LiVF₆ in Fm3̄m | PBEsol | ⟨ε∞⟩ 2.382 | long-wavelength refractive index n∞ averaged over polarisation directions 1.543 | linear birefringence (e-ray index minus o-ray index) 0.000
Sn₃SiGe₄ in Cm, uniaxially strained by -3% along [001] | r2SCAN | unit-cell parameter a 14.21 angstrom | unit-cell parameter b 4.268 angstrom | cell length c 7.126 angstrom | crystallographic density Dx 5.268 g/cc | average nearest-neighbor distance 2.517 angstrom | shortest Ge nearest-neighbour distance 2.468 angstrom
Hf₃TaC₄ in Pmmm | r2SCAN | electronic DOS in a window of about ±0.2 eV centered on the Fermi energy 0.177 states/eV per atom
CoPtSi₄ in P4/mmm, at 6 GPa | SevenNet-0 (machine-learned potential) (remark: doubtful: it relaxed to a cell whose proportions differ from the given one's by over 8%) | atomic volume 14 Å³ per atom